AuSbSe [C2/m] was studied in HSE06, where its theoretical E$_{gap}$ equals 0.0 eV.
Within HSE06, Ni$_2$P$_2$Ta [P-3m1] (remark: doubtful: it includes the strain energy of another functional's geometry) is found to have a formation enthalpy of -0.7 eV atom⁻¹.
Within HSE06, CdLaPb [P6$_3$mc] (remark: doubtful) is found to have a bulk elastic modulus of 51 GPa.
Within PBEsol, CdIr$_5$La$_2$Pt [Cm] (external pressure of 10 GPa) is found to have a density of electronic states g(E) within roughly 0.2 eV on either side of the Fermi level of 0.894 states/eV per atom.
Within PET-OMat-S (machine-learned potential), F$_6$HgRb$_2$ [Fm-3m] (-0.8% uniaxial deformation along [001]) is found to have a strain energy E$_s$ of 0.055 meV per atom and an axial stress under uniaxial loading (tensile positive) of -0.111 GPa.
Within r2SCAN, ordered Si$_{0.125}$Ge$_{0.875}$ [Cm] is found to have a formation enthalpy of 0.0 eV atom⁻¹.
Au$_4$Hf$_2$Pd$_3$ [C2/m] (+0.8% uniaxial deformation along [010]) was studied in HSE06, where its theoretical E$_{gap}$ equals 0.0 eV.
Within MN15-L, Ac2HfN2S2 [I4/mmm] (+3% uniaxial strain along [001], other dimensions held) is found to have a theoretical direct gap E$_g$,dir of 1.440 eV.
Within PBEsol, Ba$_2$IrO$_6$Pd [Fm-3m] (same cell size and shape as Ba$_2$IrNiO$_6$) (remark: doubtful: the cells may be in different spin or electronic states, so their differences needn't come from the stated change) is found to have a bulk elastic modulus of 185 GPa.
Within PBEsol, Fe$_8$MnNi [P3m1] is found to have a formation enthalpy of 0.0 eV atom⁻¹.
IrNiSi4 [R-3m] (-0.8% uniaxial strain along [0001]) was studied in PBEsol, where its cell volume per atom equals 14 Å³/atom.
Within r2SCAN, Al$_6$Hf$_2$Ta$_3$ [Cmmm] is found to have a density of 9.371 g/cc, an average distance from each atom to its closest neighbor of 2.669 Å, a cell length a of 4.339 Å, a b of 28.79 Å, a lattice parameter c of 3.012 Å and a mean distance d$_{avg}$ of the 13 nearest atoms from the Hf site of 2.972 Å.
Within PBEsol, C$_2$Hf$_4$N$_3$V [I4mm] is found to have a frequency of the lowest Γ-point optical mode (negative values denote imaginary frequencies) of 83.87 1/cm.
Al$_7$Au$_2$Y$_3$ [R-3m] was studied in PET-MAD-S 1.6 (machine-learned potential), where its elastic stiffness constant C$_{44}$ equals 53.31 GPa, its Poisson's ratio (Hill) equals 0.258, its aggregate compressional wave velocity V$_P$ equals 4.989 km/s, its polycrystalline shear wave velocity equals 2.849 km/s and its Debye temperature from elastic constants equals 351.4 K.
FeGaI$_6$ [Cm] (external pressure of 2 GPa) was studied in HSE06+D3, where its magnetization M equals 0.6 Bohr magnetons per atom.
Fe2Pt3Cu2 [C2/m] was studied in optPBE-vdW, where its magnetization M equals 0.9 Bohr magnetons per atom.